DFT results

BN [Fmm2], sheet, 3 layers by WC → ionization potential (IP) 5.84 eV
chalcopyrite CdGeAs$_2$(110) slab [No. 122], film 6.3 angstroms in thickness by GGA-PBEsol → ionization potential (IP) 5.10 eV
InGaP2 [Pmn21], (110) surface, 10.7 Å film by PBE0@PBE → ionization potential (IP) 5.38 eV
ordered Cd$_{0.5}$Zn$_{0.5}$Sb$_2$(110) slab [No. 22], film 9.2 angstroms in thickness by GGA-PBE → ionization potential (IP) 4.39 eV
SnHfO$_3$ [No. 148], atomically thin sheet, 2-layer by rev-vdW-DF2 → ionization potential (IP) 5.21 eV
ordered Mg$_{0.75}$Zn$_{0.25}$O(110) slab [No. 123], film 8.5 angstroms in thickness by GGA-PBE → ionization potential (IP) 4.88 eV
Ba$_2$YTaO$_6$(110) slab [No. 225], film 8.9 angstroms in thickness by r²SCAN → ionization potential (IP) 5.47 eV
PbSbAsO6 [P312], (11-20) surface, 7.8 Å film by GGA-PBE → ionization potential (IP) 7.21 eV
ordered PbS$_{0.5}$Se$_{0.5}$(11-20) slab [No. 166], film 4.2 angstroms in thickness by GGA-PBEsol → ionization potential (IP) 4.82 eV
Mg6SiSnGe [Imm2], (100) surface, 4.6 Å film by GGA-PBE → ionization potential (IP) 3.81 eV
ZnGeN$_2$(11-20) slab [No. 160], film 4.8 angstroms in thickness by PBE+D3 → ionization potential (IP) 5.47 eV
In$_2$NAs(11-20) slab [No. 156], film 3.9 angstroms in thickness by GGA-PBEsol → ionization potential (IP) 5.17 eV
ordered Ge$_{0.5}$SiSn$_{0.5}$C(010) slab [No. 8], film 6.9 angstroms in thickness by r²SCAN → ionization potential (IP) 4.94 eV
ScGaAlN$_3$(11-20) slab [No. 156], film 8.1 angstroms in thickness by r²SCAN → ionization potential (IP) 4.66 eV
In$_2$CS(11-20) slab [No. 160], film 7.7 angstroms in thickness by GGA-PBE → ionization potential (IP) 4.92 eV
LiPO$_2$H$_2$ [No. 12], atomically thin sheet, 1 monolayer by PBE+D3(BJ) → ionization potential (IP) 6.30 eV
Cu$_3$In$_2$AlO$_6$(100) slab [No. 12], film 14.3 angstroms in thickness by GGA-PBE → ionization potential (IP) 5.66 eV
BeZn$_2$S$_3$(11-20) slab [No. 156], film 7.3 angstroms in thickness by GGA-PBEsol → ionization potential (IP) 6.21 eV
Ba$_2$LaSbO$_6$(010) slab [No. 12], film 12.1 angstroms in thickness by GGA-PBEsol → ionization potential (IP) 4.94 eV
half-Heusler TiNiSi(110) slab, film 7.9 angstroms in thickness by GGA-PBE → ionization potential (IP) 4.08 eV
KO$_3$Cl phase II(11-20) slab [No. 160], film 5.7 angstroms in thickness by GGA-PBE → ionization potential (IP) 6.59 eV
rutile GeO2 [P42/mnm], (100) surface, 4.4 Å film by GGA-PBE → ionization potential (IP) 8.39 eV
GaAl4P4As [Cm], (010) surface, 7.9 Å film by GGA-PBE → ionization potential (IP) 5.59 eV
In3GaSe4 [Pm], sheet, 1 layer by HSE03 (remark: doubtful) → ionization potential (IP) 6.38 eV
In$_2$S$_3$ [No. 166], atomically thin sheet, 3-layer by HSE → ionization potential (IP) 7.29 eV
AgInS2 [Pna21], (100) surface, 10.5 Å film by LDA → ionization potential (IP) 5.92 eV
Tl$_2$Ti$_2$AsPSe$_{10}$ [No. 8], atomically thin sheet, 2-layer by rev-vdW-DF2 → ionization potential (IP) 5.81 eV
Ag$_2$S(100) slab [No. 96], film 8.9 angstroms in thickness by GGA-PBEsol → ionization potential (IP) 5.43 eV
SnGe$_2$(10-11) slab [No. 164], 10.3-Å-thick slab passivated with hydrogen by PBEsol+D3(BJ) → ionization potential (IP) 4.40 eV
ordered Zr$_{0.5}$Ti$_{0.5}$O$_2$(100) slab [No. 119], film 3.9 angstroms in thickness by HSE → ionization potential (IP) 8.24 eV
ordered SnS$_{1.5}$Se$_{0.5}$, atomically thin sheet by GGA-PBEsol → ionization potential (IP) 6.17 eV
gamma-P$_3$N$_5$(100) slab, film 5.2 angstroms in thickness by PBE0@PBE → ionization potential (IP) 7.97 eV